First-principles data

amorphous InGaZnO4, O atom (neighbours Ga at 1.84 Å (which has 3 O), Zn at 1.95 Å (5 O), Zn at 1.98 Å (5 O); 2.53 Å from the defect) at an O vacancy (charge 0; the missing O was bonded to 1 In, 1 Ga and 2 Zn; nearest metals Ga at 1.5 Å, Zn at 1.7 Å, In at 2.3 Å, Zn at 2.6 Å and Zn at 3.3 Å) / LAK on r²SCAN geometries (remark: such values missed their lab check; a learned potential made the glass) / C_Q(¹⁷O) -3.53 MHz / EFG asymmetry parameter η 0.84